{"compound": "Au4InSn2Bi", "space_group": "I4/mmm", "method": "DFT (r2SCAN)", "number of 5d electrons per gold atom in filled states": 9.6, "Au 5d-band center vs. E_F (occupied states) [eV]": -4.78, "number of 5s electrons per indium atom in filled states": 1.5, "In 5s-band center vs. E_F (occupied states) [eV]": -5.16, "number of 5p electrons per indium atom in filled states": 1.9, "In 5p-band center vs. E_F (occupied states) [eV]": -3.73}
{"compound": "Zr5Sb3", "space_group": "Pnma", "method": "DFT (r2SCAN)", "remark": "metallic, and in good metals electrons carry most of the heat", "bulk/shear modulus ratio": 2.46, "longitudinal sound velocity [km s⁻¹]": 4.84, "shear-wave speed c_s [km s⁻¹]": 2.49, "average sound speed v_avg [km s⁻¹]": 2.79, "characteristic Debye temperature Θ [K]": 293, "minimum lattice thermal conductivity κ_min [W m-1 K-1]": 0.68}
{"compound": "Y4ZnN3", "space_group": "P63/mmc", "method": "DFT (r2SCAN)", "magnetic moment [Bohr magnetons per atom]": 0.08}
{"compound": "BaSrMo2O6", "space_group": "I4/mmm", "method": "DFT (r2SCAN)", "average spin moment per Mo atom including induced moments [μ_B]": 1.47}